[rev-vdW-DF2//r2SCAN+rVV10] clean (100) surface of TiN, MoCl5 adsorbed on a full inhibitor layer of 3-hexyne (bound by hexyne → C6H9* + ½ H2; 2.8 per nm²), less one molecule per cell,, 1.78 nm² cell (remark: not checked against measurements; its electronic state is in doubt): molecular adsorption energy (negative if bound) = -4.52 eV
[transition-state theory on rev-vdW-DF2//r2SCAN+rVV10 (no better than guessing on published processes)] bare Cu(111) versus methylated amorphous SiO2 (a model of SiOCH), with 2.8 Si-CH3 and 1.4 OH per nm², initial uptake of bis(cyclopentadienyl)ruthenium with no inhibitor, precursor at 10 Pa (remark: this method missed its lab check on sticking probabilities; first steps on ideal surfaces, not a film's selectivity; one patch of a glass that a learned potential made; the slab may have a lower form; this approach missed its lab check on selectivity; uptake on Cu(111) may be too high; uptake on SiOCH may be too low): log10 of the uptake rate on Cu(111) over that on SiOCH (150 °C) = 14.1, log10 of the uptake rate on Cu(111) over that on SiOCH (250 °C) = 10.6, log10 of the uptake rate on Cu(111) over that on SiOCH (350 °C) = 8.5
[PBEsol (partly with r2SCAN force constants) + T-matrix and Boltzmann transport] alpha-gallium(III) oxide (space group R-3c), Na_Ga, charge -2, no free-carrier scattering, 1e20 defects/cm³, 300 K, relaxation-time approximation (remark: the same calculation in r2SCAN missed its lab check on dopants that give free carriers; the defect's scattering is probably a little low): phonon frequency (below which 50% of the heat is carried) = 2.4 THz, phonon mean free path (below which 50% of the heat is carried) = 66 nm
[scalar-relativistic r2SCAN] neutral Be atom interacting with a neutral V atom in vacuum, lowest electronic state found, spin-unrestricted: net number of unpaired spins (2 Å apart) = 5
[PBE0-D3(BJ)//ωB97X-D3(BJ)] dissociative electron attachment to gas-phase NbH4 yielding H⁻ and NbH3 (remark: not checked against measurements; a structure keeps a stray imaginary mode): thermochemical threshold energy at 0 K = 2.04 eV
[r2SCAN on HSE06 geometries] monoclinic HfO2 (space group P21/c), C on O's site next to a vacancy of O, charge +1, spin 1/2, on the O site with 4 Hf at a mean 2.20 Å and the O site with 3 Hf at a mean 2.08 Å, about C1 symmetry, nucleus: Hf with 5 O at 2.04 to 2.17 Å and 1 C at 2.16 Å, 2.16 Å from the atom with the most spin (remark: this charge is never the stable one): net spin on the atom (in its Voronoi cell) = 0.021 electrons
[r2SCAN+rVV10] a shorted capacitor of wurtzite AlN (0001) between C-ended TiC(111) electrodes, 8 cation planes thick, rock-salt TiC strained to fit the film, abrupt single-domain model, at the interface that the polarization points away from (remark: not checked against measurements): distance from the film's outermost cations to the electrode's first plane = 2.02 Å, buckling of the electrode's first plane = 0.00 Å, Bader charge of the nearer half of the electrode = 3.95 e/nm², mean Bader charge of the film's outermost N = -2.04 e, greatest height of the film's N beyond its outermost cations = 0.60 Å
[r2SCAN ΔSCF on r2SCAN+rVV10 geometries] (2×2)-O_hcp/Ru(0001) at θ_O = 0.25, Ti atom (bonded to 4 I, and to O and 2 Ru of the surface) of intact adsorbed TiI4, coverage 0.99 per nm² (remark: its lab check passed, but had no case like this; partly dissociated, with a bond stretched by over 18%; its calibration, in a metal, may not carry over; at best metastable, as a reacted form is lower; a bond of the surface opens; less sure for a transition metal in a compound): core-level Ti 2p3/2 binding energy (from the Fermi level, calibrated to one measured line) = 454.94 eV